Computed values

Crystal, Space group, Case, Theory, Result
KLaSiS₄, P2₁, -, r²SCAN, "n for E ∥ (θ = 3° from z, φ = 0° from x) 1.940; n_b 2.148; n for E ∥ (θ = 87° from z, φ = 180° from x) 2.190"
Ga2(SeO4)3, R-3, -, r²SCAN, specific heat c at T = 300 K 0.536 kJ/(kg K)
elpasolite Rb₂KHoF₆, Fm3̄m, conduction electrons, r2SCAN + spin-orbit coupling, "Seebeck coefficient (1e+18 cm⁻³ doping, 900 K) -555 μV K⁻¹; Seebeck coefficient (1e+19 cm⁻³ doping, 900 K) -358 μV K⁻¹; Seebeck coefficient (1e+20 cm⁻³ doping, 900 K) -172 μV K⁻¹"
PbAs₂O₆, P3̄1m, p-type carriers, HSE06 + spin-orbit coupling, "Seebeck coefficient (1e+18 cm⁻³ doping, 900 K) 659 μV K⁻¹; Seebeck coefficient (1e+19 cm⁻³ doping, 900 K) 462 μV K⁻¹; Seebeck coefficient (1e+20 cm⁻³ doping, 900 K) 270 μV K⁻¹; Seebeck coefficient (1e+21 cm⁻³ doping, 900 K) 126 μV K⁻¹"